First-principles data

Formula, Symmetry, Method, Result
rhombohedral molybdenum diboride, -, r2SCAN, phonon-limited resistivity at 300 K along the best direction 6.47 μΩ cm
NbCu2, P6/mmm, PBEsol, phonon-limited resistivity at 300 K along the best direction 3.55 μΩ cm; ratio of the highest to the lowest resistivity by direction 8.63; phonon-limited resistivity at 77 K by Ziman's formula 1.07 μΩ cm; rise of the phonon-limited resistivity with temperature at 300 K 0.374 % per K; Drude lifetime of the electrons at 300 K 24.0 fs; plasma energy in PBEsol 4.86 eV